[HSE06] CuAgB₂Se₄ (I4̄) (remark: doubtful: the cell and its end members may not have kept one structure): energy of mixing ΔE_mix (reference states: CuBSe₂ and AgBSe₂, both in space group I4̄2d) = 22.12 meV/atom